Computed values

crystal; symmetry; case; functional; result
CrPt2; Immm; -; r2SCAN meta-GGA; total magnetic moment per atom 0.0 Bohr magnetons per atom
SnS₂; Fd-3m, #227; -; HSE06 hybrid DFT; atomic volume 24 Å^3/atom
Ni₄V₂O₉; P-3c1, #165; (0001) face; r²SCAN+U; surface energy σ 1.1 J m⁻²
Ti₃SnO₈; Immm, #71; -; r²SCAN+rVV10; total magnetic moment per atom 0.0 Bohr magnetons per atom